DFT results

[PBEsol + Boltzmann transport] atomic carbon adsorbed on L12-structured Al3Zr(111) at one atom per cell, in-plane cell area 116 Å² (remark: the same calculation in r2SCAN missed its lab check on pure metals; a wider cell would probably scatter more): diffuse scattering fraction 1 - p (0 for specular scattering) = 0.636, surface-scattering contribution to the resistivity–thickness product per surface, thick-film limit = 10.95 μΩ cm nm, non-specular (diffuse) scattering cross section per defect = 14.1 Å², Δ(ρt)/nd with nd in nm⁻² (clean surface as reference) = 2.43 μΩ cm nm
[r2SCAN+rVV10] F adsorbed on clean Ge(100)-p(2×2) with tilted dimers, 12.5 atoms/nm², reaction F(g) → F(surface), 1.28 nm² surface cell (remark: this method missed its lab check on metals; a rebuilt layer, which a real surface needn't reach): mean differential reaction energy over the range from zero to this coverage = -4.47 eV
[rev-vdW-DF2//r2SCAN+rVV10] otherwise H-terminated Si(001)-(2×1), reaction PH2* + H* → PH* + H2(g) (elimination from an adsorbed fragment; the group's H leaves with the other site's H, and its P atom bonds to that site) at the two atoms of one dimer (Si-PH2 and Si-H), 2.36 nm² surface cell (remark: not checked against measurements; a spin crossing wasn't calculated): forward activation energy = 2.29 eV, reverse activation energy from the adsorbed products = 1.29 eV
[LAK + Boltzmann transport with a constant mean free path] Nb3Ru5B2 [P4/mbm, tetragonal], geometry optimized at the r²SCAN level (remark: not checked against measurements): transverse orbital magnetoresistance Δρ/ρ at Bλ = 100 T nm (averaged over three axes) = 0.52 %, transverse orbital magnetoresistance Δρ/ρ at Bλ = 1000 T nm (averaged over three axes) = 29 %, ordinary (orbital) longitudinal magnetoresistance averaged over three axes at a field–mean-free-path product of 100 T nm = 0.28 %, ordinary (orbital) longitudinal magnetoresistance averaged over three axes at a field–mean-free-path product of 1000 T nm = 13 %
[HSE06 on r2SCAN geometries] In-Zn-O in the amorphous phase (In:Zn at. ratio 1:1), O atom (neighbours Zn at 2.04 Å (which has 4 O), In at 2.09 Å (4 O), In at 2.21 Å (6 O), In at 2.26 Å (6 O); 3.61 Å from the defect) at an O vacancy (charge +1; the missing O was bonded to 2 In and 1 Zn; nearest metals In at 2.0 Å, Zn at 2.1 Å, In at 2.2 Å, In at 3.1 Å and In at 3.3 Å) (remark: not checked against measurements; a learned potential made the glass; it may ionize in a larger cell; this form is never the stable one in HSE06): ¹⁷O isotropic hyperfine coupling constant = -28.9 MHz, principal ¹⁷O HFCC (smallest in magnitude) = -21.7 MHz, principal ¹⁷O hyperfine coupling constant of intermediate magnitude = -21.8 MHz, principal value of A(¹⁷O) with the largest magnitude = -43.1 MHz
[DD-r2SCAN] C-type Y2O3, V_Y–F_O complex, energetically preferred configuration in each charge state (remark: not checked against measurements): relaxation volume (charge state -2, electron reservoir at the VBM) = 10.5 Å^3, ΔV_rel (q = -2, EF = EC) = 1.2 Å^3, minimum dE_f/dε over defect orientations for biaxial tensile strain in the (001) plane, q = -2, EF at the VBM = -119 meV/%, upper bound over defect orientations of the formation energy change per unit tensile biaxial strain in the (001) plane, charge -2, Fermi level at VBM = -87 meV/%, strain sensitivity of the defect formation energy under [110] uniaxial tensile stress, signed minimum over orientations (q = -2, Fermi level at VBM) = -86 meV/%, maximum strain derivative of the defect formation energy over orientations, uniaxial tension along [110], charge state -2, Fermi level at the VBM = 11 meV/%
[scalar-relativistic r2SCAN] an isolated pair of neutral Al and Sb atoms, lowest electronic state found, the interaction energy over the bare nuclei's repulsion (remark: not checked against measurements): screening function φ(1.2 Å) = 0.00597, screening function φ(1.3 Å) = 0.00437, screening function φ(1.4 Å) = 0.00318, screening function φ(1.5 Å) = 0.00227, screening function φ(1.6 Å) = 0.00155, screening function φ(1.8 Å) = 0.000578
[r2SCAN+rVV10] M-phase (P21/c) ZrO2 (011) film with 8 layers of metal ions and vacuum on both sides, after adsorption of 3 HF per 38 Å² on each of the two surfaces (remark: the same calculation in HSE06 missed its lab check; sensitive to the arrangement of H; the k-mesh can miss a band edge): mean bulk-based ionization potential (IP) of the top and bottom surfaces = 7.84 eV
[transition-state theory on optB88-vdW//r2SCAN+rVV10] clean tungsten (110) surface, tetrakis(ethylmethylamido)hafnium adsorbed on a full inhibitor layer of (dimethylamino)trimethylsilane (bound by SiMe3(NMe2) → SiC5H14N* + ½ H2; 2.0 per nm²), at a gas pressure of 10 Pa, in a 1.48 nm² simulation cell (remark: not checked against measurements; its electronic state is in doubt; with estimated vibrations): log10 θeq of the intact molecule at 250 °C, neglecting reactions = -7.4
[r2SCAN] Mo [Im-3m, cubic], free-standing 0.91 nm thick (111) film, thickness of 10 atomic planes (remark: this method missed its lab check on elements' work functions): work function = 3.92 eV
[r2SCAN] ZnO [P63mc, hexagonal], Be on Zn's site at the inversion domain boundary of the type IDB* on (10-10), defect charge of 0 (remark: not checked against measurements): segregation energy at the site closest to the fault plane (negative = bound) = -0.046 eV, segregation energy at the lowest-energy site near the fault (negative = bound) = -0.088 eV
[HSE06-D3(BJ)//r2SCAN+rVV10] α-cristobalite SiO2(101) with 4.9 F per nm², ligand transfer F* + AlCl3 → Cl* + AlFCl2, which hands Cl to a top Si atom (originally bonded to 3 O and 1 F), 1.63 nm² cell (remark: r2SCAN+rVV10 missed its lab check on barriers; a higher saddle may lie on the way): intrinsic barrier from the adsorbed state = 0.89 eV, ETS relative to the separated reactants = 0.16 eV, reverse activation energy from the adsorbed products = 0.70 eV, max_(i<j) (Ej − Ei) along the reaction path, including desorption = 1.00 eV
[r2SCAN-D4//ωB97X-D3(BJ)] gas-phase reaction Si(CH3)3(OCH3) + Si(NH2)(OSiH3)3 → Si(CH3)3(NHSi(OSiH3)3) + CH3OH, second reactant: a molecular model of an amino group on oxide; surface modeled: silicon oxynitride (remark: not checked against measurements): enthalpic barrier at 298 K from infinitely separated reactants along the singlet reaction path = 133.5 kJ mol⁻¹
[ωB97M-V//ωB97X-D3(BJ)] breakup of the free negative ion IrOBr⁻ into IrO⁻ and Br fragments (remark: not checked against measurements; a ground state's spin is unsure): energy change on dissociation at 0 K = 4.15 eV
[PBEsol ΔSCF on r2SCAN+rVV10 geometries] adsorbate-free Rh(111), Si atom (in SiH; bonded to H, and to 3 Rh of the surface) of reacted SiH4 (split into SiH (on Rh) and 3 × H (on Rh)), adsorbed at an areal density of 1.01/nm² (remark: its lab check passed, but had no case like this; other products may be lower): silicon 2p3/2 electron binding energy below the Fermi level after calibration against a single experimental peak = 99.27 eV
[PW6B95-D3(BJ)//ωB97X-D3(BJ)] intermediate of the gas-phase ligand exchange Co(acac)2 + AlH3 → CoH(acac) + AlH2(acac), quartet, with both the old and the new bonds; acac: acetylacetonate (remark: not checked against measurements): relative enthalpy at 298 K (vs. separated reactants) = -136.0 kJ mol⁻¹
[CCSD(T)//PBE0-D3(BJ)] the gas-phase reaction In(NEt2)3 → InH(NEt2)2 + EtN=CHMe (remark: not checked against measurements): heat of reaction at 298 K (ΔH, negative if exothermic) = 76.6 kJ mol⁻¹
[rev-vdW-DF2] *HCO → *CO + *H on the Al/Ni-terminated NiAl(110) facet: C-H bond length in the transition state (breaking bond) = 1.43 angstrom, magnitude of the imaginary frequency at the transition state in the rigid-slab approximation = 509 cm^-1, Bader charge on the adsorbate in the transition state (net) = -0.66 e, change in forward activation energy on including zero-point energy = -0.16 eV
[PBEsol] khatyrkite (CuAl2), point defect Fe_Cu (remark: not checked against measurements): lowest principal elastic dipole moment (positive sign: defect expands the lattice) = -3.9 eV, intermediate eigenvalue of the elastic dipole tensor (positive for lattice expansion) = -1.3 eV, maximum eigenvalue of the elastic dipole tensor Pij (positive = expansive) = -1.3 eV
[r2SCAN] Al at the (21-31) twin boundary in hcp Ru, substituting for Ru 0.2 Å from the boundary plane, one solute atom per 0.93 nm² (remark: this method missed its lab check): impurity segregation energy with respect to the substitutional position in bulk Ru (negative = attractive) = -0.47 eV
[LDA] Zr-doped BaTiO3 perovskite (7 Zr replacing Ti per 8 f.u.), single quasirandom atomic arrangement, relaxed to σij = 0 (remark: not checked against measurements): energy measured from the phase-separated perovskites 0.125 BaTiO3 + 0.875 BaZrO3 = 30.4 meV per formula unit
[r2SCAN ΔSCF on r2SCAN+rVV10 geometries] adsorbate-free Cu(111), Cl atom (bonded to Ta, and to Cu of the surface; one of 4 alike) of intact adsorbed TaCl5, adsorbed at an areal density of 1.14/nm² (remark: its lab check passed, but had no case like this): chlorine 2p3/2 electron binding energy below the Fermi level after calibration against a single experimental peak = 198.73 eV
[LAK + Boltzmann transport] L10 TiAl(111) with one adsorbed O atom per cell, in-plane cell area 111 Å² (remark: the same calculation in r2SCAN missed its lab check on pure metals): diffuse scattering fraction 1 - p (0 for specular scattering) = 0.850, direction-averaged (ρ − ρ_bulk)·d per surface of a thick film = 15.49 μΩ cm nm, thickness-normalised excess resistivity Δρ·d for one surface of a thick film, current in the [1-10] direction = 12.07 μΩ cm nm, thickness-normalised excess resistivity Δρ·d for one surface of a thick film, current in the [11-2] direction = 18.91 μΩ cm nm, non-specular (diffuse) scattering cross section per defect = 4.7 Å², Δ(ρt)/nd with nd in nm⁻² (clean surface as reference) = 0.86 μΩ cm nm
[HSE06] vacancy of Sn beside a vacancy of S in free-standing monolayer 1T-SnS2 (remark: such values missed their lab check): transition level ε(+2/0) measured from the VBM = 1.10 eV, transition level ε(+2/0) measured down from the CBM = 1.42 eV, ε(+2/0) vs. vacuum = -6.34 eV
[r2SCAN+rVV10] α-Al2O3 (0001) (hydroxylated, bridging OH: 15.3 nm⁻²), surface O atom (bonded to 2 Al, and to Si of the adsorbate; accepting an H bond from O; 0.1 Å above the adsorbate-free surface's top heavy atom) beside the adsorbed product of the step O-H* + SiH(NMe2)3 → O-SiH(NMe2)2* + HNMe2, adsorbed at an areal density of 0.73/nm² (remark: the product may have lower forms): minimum O–Al bond length = 1.85 angstrom, maximum O–Al bond length = 2.04 angstrom, interatomic distance of the O-Si bond (substrate to adsorbate) = 1.63 angstrom, accepted H-bond length (H···acceptor, O donor) = 2.21 angstrom
[HSE06 on r2SCAN geometries] In-Ga-O in the amorphous phase (In:Ga at. ratio 2:1), O atom (bonded to 3 In and 1 Ga; 3.27 Å from the defect) at interstitial H (charge -1; as H on metal; nearest metals In at 1.8 Å, In at 2.2 Å, Ga at 2.3 Å, In at 2.6 Å and Ga at 3.5 Å) (remark: such values missed their lab check; a learned potential made the glass; usually not the lowest form at this charge): oxygen-17 quadrupolar coupling C_Q = 2.40 MHz
[PBEsol ΔSCF on r2SCAN+rVV10 geometries] adsorbate-free Al(111), C atom (bonded to 3 H and C; one of 2 alike) of intact adsorbed ZnEt2, adsorbed at an areal density of 0.91/nm² (remark: not checked against measurements; at best metastable, as a reacted form is lower): C 1s XPS chemical shift from C bound to 3 H and one C in gas-phase Zn(C2H5)2, with the work function of the surface before adsorption added = -1.78 eV
[r2SCAN+rVV10] wurtzite Al0.67Sc0.33N co-doped with Mg (4.17% of cation sites) and Ti (4.17% of cation sites), 0 GPa, Al28Sc16Ti2Mg2N48 quasirandom supercell, single configuration: effective coordination of Al atoms = 4.0, mean bond length at Al sites = 1.908 angstrom, effective coordination of Sc atoms = 4.0, mean bond length at Sc sites = 2.075 angstrom, effective coordination of Ti atoms = 3.9, mean bond length at Ti sites = 1.936 angstrom
[RPBE] TiSi2 [Fddd, orthorhombic], off-center S on Ti's site, axes labelled so that c > b > a (remark: not checked against measurements): formation energy relative to the most stable S site in the extreme Ti-rich limit, where a native defect has zero formation energy = 5.15 eV, formation energy relative to the most stable S site in the extreme Si-rich limit, where a native defect has zero formation energy = 0.10 eV, ΔEf relative to the most stable S site (midpoint chemical potentials) = 2.62 eV
[PBEsol] B_i in a supercell of m-ZrO2(010) between TiN(001) electrode slabs with an added 5.5 O per nm², 1.2 angstrom from the electrode's outer atomic plane at interface no. 1, 9.2×10¹³ per square centimetre (remark: one site in one model; includes a wider rearrangement of the stack; only its sign was checked against measurements): electron injection barrier shift (positive = EWF increase) = -0.12 eV
[harmonic transition-state theory on optB88-vdW//rev-vdW-DF2] reaction Ir(acac)3* → Ir(CH3C(O)CC(CH3)O)(acac)2* + H* on Ir(111) precovered with 3.7 NH per nm², 1.61 nm² cell, acac: acetylacetonate (remark: the same calculation in rev-vdW-DF2 missed its lab check on clean surfaces' barriers; the layer rearranges into a higher form than its reference, and a lower one may exist; the search may have missed a lower arrangement of the layer; any barrier to entering the layer is left out; may be too fast, as any rise to the separated fragments isn't counted): base-10 logarithm of the reaction probability per incident gas molecule at 300 °C, if not blocked by the layer = -3.4
[HSE06 on r2SCAN geometries] InGaZnO4 (R3m) with Al on 11.1% of the In sites (1.4×10²¹ cm⁻³), crystal with Ga and Zn in separate layers, periodic array of neutral dopants, at the undoped r2SCAN lattice, no spin-orbit coupling (remark: not checked against measurements): dopant scattering strength for electrons 1.51 eV from the band edge at scattering vector 0.73 Å⁻¹, as rms matrix element times cell volume = 51 eV Å³